DFT results

We ran DFT-r2SCAN on Sc3RuSi3 (space group Pnma) and found that its highest zone-centre line's slope with pressure is 5.74 cm⁻¹ per GPa, its highest zone-centre line's Grüneisen parameter is 1.79, its highest Raman-active line's slope with pressure is 5.91 cm⁻¹ per GPa, its least Grüneisen parameter of a zone-centre line above 50 cm⁻¹ is 0.81, its bulk modulus under hydrostatic pressure is 127 GPa and its highest vibration at Γ, without the longitudinal shift is 406 cm⁻¹.